{"formula": "Ga2CaTe4", "sg": "P-42m, No. 111", "xc": "r2SCAN+rVV10", "formation energy [eV per atom]": -0.7}
{"formula": "sodium teflate", "sg": "P1, No. 1", "xc": "DFT-r2SCAN", "formation energy [eV per atom]": -2.2}
{"formula": "Au2MgPr", "sg": "P6_3/mmc, No. 194", "xc": "DFT-r2SCAN", "formation energy [eV per atom]": -0.8}
{"formula": "NaOH·2H2O", "sg": "Amm2, No. 38", "xc": "r2SCAN+rVV10", "formation energy [eV per atom]": -1.2}
{"formula": "SbAs3Te6", "sg": "P3m1", "xc": "optB86b-vdW", "formation energy [eV per atom]": 0.0}
{"formula": "Si3BO3N3", "sg": "P6_3/m, No. 176", "xc": "DFT-r2SCAN", "formation energy [eV per atom]": -2.0}
{"formula": "Pb2BaS3", "sg": "Pmmn, No. 59", "xc": "r2SCAN+rVV10", "formation energy [eV per atom]": -1.3}
{"formula": "Th2CN", "sg": "I41/amd", "xc": "DFT-r2SCAN", "formation energy [eV per atom]": -1.1}
{"formula": "Ga3B5P8O32", "sg": "P-4, No. 81", "xc": "DFT-r2SCAN", "formation energy [eV per atom]": -2.4}
{"formula": "RbSeO2F", "sg": "Ama2, No. 40", "xc": "DFT-r2SCAN", "formation energy [eV per atom]": -1.7}
{"formula": "K2GeP2", "sg": "Ibam, No. 72", "xc": "r2SCAN+rVV10", "formation energy [eV per atom]": -0.5}
{"formula": "SnBeK2Sb2", "sg": "R3m, No. 160", "xc": "DFT-r2SCAN", "formation energy [eV per atom]": -0.4}